Simulation summary

Q: What does HISS give for TaRuCoGa (F-43m, #216) (+1% biaxial strain in the (111) plane)?
A: The calculated band gap is 0.0 eV.